* β-tritin tetranitride: PET-MAD-S 1.6 (machine-learned potential) volume per atom 16.8 Å³/atom
* Co2GeSi (P21), +1% biaxial strain in the (001) plane: SevenNet-0 (machine-learned potential) volume per atom 11.8 Å³/atom
* NiCuAl2 (P4/mmm), -4.5% biaxial strain in the (110) plane: DFT-PBE volume per atom 11.9 Å³/atom
* iron thiogermanate (Fd-3m, #227), +0.8% equibiaxial strain in (001): PET-OMat-S (machine-learned potential) volume per atom 16.7 Å³/atom